Simulation summary

- W$_6$Ni$_7$(10$\bar{1}$1) surface (space group R$\bar{3}$m), film thickness 8.0 Å: HSE06 calculated E$_g$ 0.00 eV
- Ta$_2$Rh$_3$ (space group Fdd2): OFR2 calculated E$_g$ 0.00 eV
- B$_2$NP (space group P$\bar{4}$m2): TPSS calculated E$_g$ 1.26 eV
- MgSc$_2$Pd$_4$Sn(11$\bar{2}$0) surface (space group R$\bar{3}$m), film thickness 4.6 Å: r²SCAN calculated E$_g$ 0.00 eV